First-principles data

(2×2)-O_fcc/Ir(111) at θ_O = 0.25, Cl atom (in AlCl2; bonded to Al) of reacted AlMeCl2 (split into AlCl2 (on Ir and O) and CH3 (on O)), 0.98 nm⁻² coverage
functional: r²SCAN ΔSCF on r²SCAN+rVV10 geometries
remark: its lab check passed, but had no case like this; other products may be lower
Fermi-referenced Cl 2p3/2 XPS binding energy calibrated to a single measured peak: 198.25 eV

bare C54-phase TiSi2(001), Cl atom (bonded to Hf, and to Ti of the surface; one of 3 alike) of intact adsorbed HfCl4, 0.64 nm⁻² coverage
functional: RPBE ΔSCF on r²SCAN+rVV10 geometries
remark: its lab check passed, but had no case like this; the thin slab distorts; the surface is metastable, as it has a lower form; partly dissociated, with a bond stretched by over 18%
Fermi-referenced Cl 2p3/2 XPS binding energy calibrated to a single measured peak: 199.08 eV

O(2×1)/Mo(110) with threefold-hollow adsorption at θ_O = 0.5, Cl atom (bonded to 3 Mo of the surface) of reacted MoOCl4 (split into Cl3MoO (on Mo and O) and Cl (on Mo)), 0.89 nm⁻² coverage
functional: RPBE ΔSCF on r²SCAN+rVV10 geometries
remark: its lab check passed, but had no case like this; other products may be lower
Fermi-referenced Cl 2p3/2 XPS binding energy calibrated to a single measured peak: 198.94 eV

gaseous chlorine trifluoride (ClF3), Cl atom (bonded to 3 F), free molecule
functional: PBEsol ΔSCF on r²SCAN+rVV10 geometries
vacuum-referenced Cl 2p3/2 core-level binding energy calibrated against one experimental peak: 212.58 eV
Cl 2p3/2 core-level shift with respect to H-bound Cl in gaseous HCl: 5.19 eV

β-Si3N4(0001) with 6.0 NH2 and 6.0 NH per nm², Cl atom (bonded to Al; one of 3 alike) of intact adsorbed AlCl3, coverage 0.67 per nm²
functional: r²SCAN ΔSCF on r²SCAN+rVV10 geometries
remark: its lab check passed, but had no case like this
Cl 2p3/2 binding energy (referenced to the vacuum level of the adsorbate-free surface, calibrated to one measured line): 203.20 eV

bare amorphous InGaZnO4, Cl atom (in Cl5Si2; bonded to Si, and to Zn of the surface) of reacted Si2Cl6 (split into Cl5Si2 (on O and Zn) and Cl (on Ga)), coverage 0.86 per nm²
functional: PBEsol ΔSCF on r²SCAN+rVV10 geometries
remark: its lab check passed, but had no case like this; one small patch, and a learned potential made the glass; other products may be lower
Cl 2p3/2 binding energy (referenced to the vacuum level of the adsorbate-free surface, calibrated to one measured line): 206.20 eV

am-HfO2 with a surface OH concentration of 6.7 per nm², Cl atom (in Cl5Si2; bonded to Si; one of 5 alike) of reacted Si2Cl6 (split into Cl5Si2 (on O) and Cl (with no bond to the surface)), 0.84 nm⁻² coverage
functional: HSE06 ΔSCF on r²SCAN+rVV10 geometries
remark: its lab check passed, but had no case like this; one small patch, and a learned potential made the glass; other products may be lower
Cl 2p3/2 binding energy (referenced to the vacuum level of the adsorbate-free surface, calibrated to one measured line): 204.76 eV

wurtzite (B4) ZnO with a bare (10-10) surface, Cl atom (in Cl3Hf; bonded to Hf, and to Zn of the surface; one of 2 alike) of the adsorbed product of the step HfCl4 → HfCl3* + Cl*, 0.75 nm⁻² coverage
functional: r²SCAN ΔSCF on r²SCAN+rVV10 geometries
remark: its lab check passed, but had no case like this; the product may have lower forms
Cl 2p3/2 binding energy (referenced to the vacuum level of the adsorbate-free surface, calibrated to one measured line): 204.54 eV

α-cristobalite SiO2(101) surface with 4.9 single silanol groups per nm², Cl atom (in Cl3H2HfO2Y; bonded to Hf; accepting an H bond from O; one of 3 alike) of the adsorbed product of the step Y-O-H* + HfCl4 → Y-O-HfCl3* + HCl (earlier: YCp3 binds at O-H and loses Cp as CpH, then H2O replaces the grafted group's Cp with OH, releasing CpH (twice)), 0.61 nm⁻² coverage
functional: r²SCAN ΔSCF on r²SCAN+rVV10 geometries
remark: its lab check passed, but had no case like this; one OH had gained or lost an atom beforehand, which the equation doesn't show; the product may have lower forms
Cl 2p3/2 binding energy (referenced to the vacuum level of the adsorbate-free surface, calibrated to one measured line): 205.39 eV

clean W(110) surface, Cl atom (bonded to 3 W of the surface; one of 4 alike) of the adsorbed product of the step MoCl3* → MoCl2* + Cl* (earlier: MoCl5 dissociates at its bond to Cl, then the fragment gives Cl to the face), 0.88 nm⁻² coverage
functional: PBEsol ΔSCF on r²SCAN+rVV10 geometries
remark: its lab check passed, but had no case like this; one Cl had left the Mo atom beforehand, which the equation doesn't show; the product may have lower forms
Fermi-referenced Cl 2p3/2 XPS binding energy calibrated to a single measured peak: 199.53 eV

(2×2)-O_hcp/Ru(0001) at θ_O = 0.25, Cl atom (bonded to Mo, and to Ru of the surface; one of 2 alike) of intact adsorbed MoCl5, 0.99 nm⁻² coverage
functional: RPBE ΔSCF on r²SCAN+rVV10 geometries
remark: its lab check passed, but had no case like this; at best metastable, as a reacted form is lower
Fermi-referenced Cl 2p3/2 XPS binding energy calibrated to a single measured peak: 198.21 eV

bare TiN (100) substrate, Cl atom (in Cl2Hf; bonded to Hf, and to Ti of the surface; one of 2 alike) of the adsorbed product of the step HfCl3* → HfCl2* + Cl* (earlier: HfCl4 dissociates at its bond to Cl), 0.86 nm⁻² coverage
functional: r²SCAN ΔSCF on r²SCAN+rVV10 geometries
remark: its lab check passed, but had no case like this; the product may have lower forms
Fermi-referenced Cl 2p3/2 XPS binding energy calibrated to a single measured peak: 199.64 eV

clean Cu(111) surface, Cl atom (bonded to B, and to Cu of the surface) of intact adsorbed BCl2, 1.14 nm⁻² coverage
functional: RPBE ΔSCF on r²SCAN+rVV10 geometries
remark: its lab check passed, but had no case like this
Fermi-referenced Cl 2p3/2 XPS binding energy calibrated to a single measured peak: 199.10 eV

Si(100)-(2×1), with one H on each dimer atom, Cl atom (bonded to Hf; one of 4 alike) of intact adsorbed HfCl4, coverage 0.85 per nm²
functional: r²SCAN ΔSCF on r²SCAN+rVV10 geometries
remark: its lab check passed, but had no case like this
Cl 2p3/2 binding energy (referenced to the vacuum level of the adsorbate-free surface, calibrated to one measured line): 204.37 eV

am-Al2O3 with a surface OH concentration of 7.2 per nm², Cl atom (in a molecule with no bond to the surface; bonded to Si; accepting an H bond from O) of intact adsorbed SiMe3Cl, 0.90 nm⁻² coverage
functional: HSE06 ΔSCF on r²SCAN+rVV10 geometries
remark: its lab check passed, but had no case like this; one small patch, and a learned potential made the glass; the surface is metastable, as it has a lower form; at best metastable, as a reacted form is lower
Cl 2p3/2 binding energy (referenced to the vacuum level of the adsorbate-free surface, calibrated to one measured line): 204.71 eV

gaseous thionyl chloride (SOCl2), Cl atom (bonded to S; one of 2 alike), free molecule
functional: RPBE ΔSCF on r²SCAN+rVV10 geometries
vacuum-referenced Cl 2p3/2 core-level binding energy calibrated against one experimental peak: 206.32 eV
Cl 2p3/2 core-level shift with respect to H-bound Cl in gaseous HCl: -1.07 eV

Si-terminated bare CoSi2(111) surface (outermost trilayer Si-Co-Si), Cl atom (bonded to Si and Co of the surface) of reacted SiHCl3 (split into Cl2Si (on Co and Si), H (on Si) and Cl (on Co and Si)), 0.91 nm⁻² coverage
functional: PBEsol ΔSCF on r²SCAN+rVV10 geometries
remark: its lab check passed, but had no case like this; other products may be lower
Fermi-referenced Cl 2p3/2 XPS binding energy calibrated to a single measured peak: 198.88 eV

bare NiAl(110), Cl atom (bonded to B, and to Al of the surface; one of 2 alike) of intact adsorbed BCl3, coverage 1.08 per nm²
functional: PBEsol ΔSCF on r²SCAN+rVV10 geometries
remark: its lab check passed, but had no case like this
Fermi-referenced Cl 2p3/2 XPS binding energy calibrated to a single measured peak: 199.10 eV

bare AlN (10-10) substrate, Cl atom (bonded to Si, and to Al of the surface) of intact adsorbed SiMe3Cl, 1.08 nm⁻² coverage
functional: PBEsol ΔSCF on r²SCAN+rVV10 geometries
remark: its lab check passed, but had no case like this; at best metastable, as a reacted form is lower
Cl 2p3/2 binding energy (referenced to the vacuum level of the adsorbate-free surface, calibrated to one measured line): 205.62 eV

gaseous trichloro(propyl)silane (Si(nPr)Cl3), Cl atom (bonded to Si; one of 3 alike), free molecule
functional: RPBE ΔSCF on r²SCAN+rVV10 geometries
vacuum-referenced Cl 2p3/2 core-level binding energy calibrated against one experimental peak: 206.04 eV
Cl 2p3/2 core-level shift with respect to H-bound Cl in gaseous HCl: -1.35 eV

clean Rh(111) surface, Cl atom (in BCl2; bonded to B, and to Rh of the surface; one of 2 alike) of reacted BCl3 (split into BCl2 (on Rh) and Cl (on Rh)), 1.01 nm⁻² coverage
functional: r²SCAN ΔSCF on r²SCAN+rVV10 geometries
remark: its lab check passed, but had no case like this; other products may be lower
Fermi-referenced Cl 2p3/2 XPS binding energy calibrated to a single measured peak: 198.83 eV

bare RuAl(110), Cl atom (in Cl3W; bonded to W; one of 2 alike) of reacted WCl5 (split into Cl3W (on Al and Ru) and 2 × Cl (on Al and Ru)), coverage 1.00 per nm²
functional: r²SCAN ΔSCF on r²SCAN+rVV10 geometries
remark: its lab check passed, but had no case like this; other products may be lower
Fermi-referenced Cl 2p3/2 XPS binding energy calibrated to a single measured peak: 198.74 eV

clean (-111)-oriented monoclinic ZrO2 surface, Cl atom (in Cl3Hf; bonded to Hf, and to Zr of the surface; Cl-Hf 2.52 Å, Cl-surface Zr 2.73 Å) of the adsorbed product of the step HfCl4 → HfCl3* + Cl*, 0.75 nm⁻² coverage
functional: r²SCAN ΔSCF on r²SCAN+rVV10 geometries
remark: its lab check passed, but had no case like this; the product may have lower forms
Cl 2p3/2 binding energy (referenced to the vacuum level of the adsorbate-free surface, calibrated to one measured line): 203.75 eV